PET-OMAD-S (machine-learned potential) run on Zn2InGa3O8 (zinc indium gallium oxide) (No. 166) (remark: without LO-TO splitting) finished: highest zone-center phonon = 647 cm-1
r²SCAN+SOC run on Ga6P3NSb2 (No. 8) (remark: doubtful: it includes the strain energy of another functional's geometry) finished: energy of mixing from Ga3P2Sb and Ga3N2Sb in the Cm structure = 59.45 meV/atom
DFT-HSE06 run on Ta2V3Fe intermetallic (No. 166) finished: calculated band gap = 0.00 eV
DFT-PBEsol run on C40 TaGe2, [0001], [1-100] shear strain component = +2.25% (remark: without LO-TO splitting) finished: highest zone-center phonon = 251 cm-1
DFT-r2SCAN run on Cu2In intermetallic (No. 63), under an applied pressure of 8 GPa (remark: without LO-TO splitting) finished: highest zone-center phonon = 237 cm-1
PET-OMat-S (machine-learned potential) run on Rh2Au3 intermetallic (No. 139) finished: formation energy = 0.17 eV/atom
HSE12s run on PtCu2 intermetallic (No. 225) finished: density of states within about 0.2 eV of the Fermi level = 0.278 states/eV per atom, mean Fermi velocity = 4.437 10⁵ m/s
rVV10 run on PdGeSe4 (No. 10) finished: formation energy = -0.18 eV/atom
PET-OMat-S+D3(BJ) (machine-learned potential) run on LuCuO2 (lutetium copper oxide) (No. 194) finished: lowest optical phonon at the zone centre (negative if imaginary) = 40.14 cm⁻¹, mean lattice thermal conductivity at 300 K = 16.68 W/(m K), lattice thermal conductivity across the c axis at 300 K = 15.98 W/(m K), lattice thermal conductivity along the c axis at 300 K = 18.08 W/(m K), mean lattice thermal conductivity at 300 K with a single isotope of each element = 16.78 W/(m K)
DFT-r2SCAN run on tetragonal SrHfO3 (I4/mcm), +1.5% biaxial strain in the (110) plane, other dimensions held finished: static dielectric constant = 41.7 [experimental value: unstrained SrHfO3 (Pnma): static permittivity 31 (ceramic, at 1 MHz)]
WC run on MgScIrSi (magnesium scandium iridium silicide) (No. 216) finished: volume = 15.2 Å³/atom
PBEsol+DMFT run on CoPdZn2N (P4/mmm) finished: largest lasting moment of a d shell in the paramagnet = 0.447 μB, largest instantaneous moment of a d shell = 1.453 μB, mass enhancement of the quasiparticles = 1.621